Simulation summary

| compound | space group | case | theory | lowest Γ-point phonon frequency excluding acoustic modes (imaginary reported as negative) [1/cm] |
|---|---|---|---|---|
| Ba3GeO | Imma | - | DFT-PBEsol | 14.81 |
| Co4V4SiGe3 | P-43m | under 8 GPa | DFT-HSE06 | 158.8 |